Computed values

When the gas-phase dissociative electron attachment e⁻ + ScPhCl2 → ScPhCl⁻ (rearranged) + Cl is calculated with CCSD(T)//ωB97X-D3(BJ) (remark: not checked against measurements), the thermochemical reaction threshold ΔE(0 K) is 4.20 eV.